Q: What does vdW-DF give for a neutral S vacancy (next to 1 Sn and 2 Ta) in TaSn2S4Se2 (C2/m) (27-atom cell)?
A: The DOS near E_F (about ±0.4 eV) is 0.273 states/eV per atom.

Q: What does PBEsol give for Ag substituting for Au in L10 AuCu (P4/mmm) (25% Ag)?
A: The DOS near E_F (about ±0.4 eV) is 0.296 states/eV per atom.

Task: estimate the GAM result for the neutral Rh_Co defect (next to 11 Co and 1 Rh) in Co8Rh (I4/mmm, tetragonal) (27-atom host supercell).
Answer: DOS near E_F (about ±0.4 eV) 1.046 states/eV per atom, spin polarization P close to the Fermi level -74.31 % and largest local spin magnetic moment μ_spin 1.847 μB

Q: What does r²SCAN give for Al4Li3Mg (P-4m2, tetragonal)?
A: The DOS near E_F (about ±0.4 eV) is 0.301 states/eV per atom.

Task: estimate the r²SCAN result for the neutral Va_Pt defect in AgPt2Sc (I4/mmm, tetragonal) (32-atom host supercell).
Answer: DOS near E_F (about ±0.4 eV) 0.349 states/eV per atom

Q: What does r²SCAN give for the Au_Ir defect (site 1 of 3) in Ge3Ir4La2Ni (P-4m2, tetragonal) (1-in-12 replacement)?
A: The DOS near E_F (about ±0.4 eV) is 0.654 states/eV per atom.

Q: What does HSE06 give for the Hg_Zn defect in InPt2SrZn (I-4m2, tetragonal) (1-in-5 replacement)?
A: The DOS near E_F (about ±0.4 eV) is 0.358 states/eV per atom.

Task: estimate the AM05 result for the neutral C_i defect in IrMn3 (Pm-3m, cubic) (32-atom host supercell).
Answer: DOS near E_F (about ±0.4 eV) 1.612 states/eV per atom, spin polarization P close to the Fermi level 3.80 %, total spin moment per cell 75.97 μB and largest local spin magnetic moment μ_spin 3.126 μB

Q: What does BEEF-vdW give for Al4Ca2CuPt (Pm, monoclinic)?
A: The DOS near E_F (about ±0.4 eV) is 0.392 states/eV per atom.

Task: estimate the HSE06 result for the Pb_Ta defect (7-fold site) in B4Ta3 (Immm, orthorhombic) (1-in-15 replacement).
Answer: DOS near E_F (about ±0.4 eV) 0.236 states/eV per atom

Task: estimate the r2SCAN+rVV10 result for Ag substituting for Cu (site 2 of 4) in SrCa3Cu4 (P3m1) (1 in 16).
Answer: DOS near E_F (about ±0.4 eV) 0.583 states/eV per atom

Task: estimate the PBEsol result for Zn substituting for Sn (next to 2 Bi, 6 Sc and 4 Sn) in Sc2Sn3Bi (I41/amd) (1 in 12) (remark: doubtful: it relaxed to a cell whose proportions differ from the given one's by over 8%).
Answer: DOS near E_F (about ±0.4 eV) 0.495 states/eV per atom

Task: estimate the LDA result for the Ta_Pt defect in damiaoite (In2Pt) (1-in-8 replacement).
Answer: DOS near E_F (about ±0.4 eV) 0.472 states/eV per atom

Q: What does optB88-vdW give for the W_Ta defect in C2Mo2NbTa (P3m1, trigonal) (1-in-4 replacement)?
A: The DOS near E_F (about ±0.4 eV) is 0.406 states/eV per atom.

Task: estimate the BEEF-vdW result for CsCl-type InLa (Pm-3m, cubic).
Answer: DOS near E_F (about ±0.4 eV) 0.821 states/eV per atom

Q: What does r2SCAN+D3(BJ) give for the C_N defect (site 2 of 5) in Al4AsGa2N5 (Cm, monoclinic) (1-in-10 replacement)?
A: The DOS near E_F (about ±0.4 eV) is 0.023 states/eV per atom.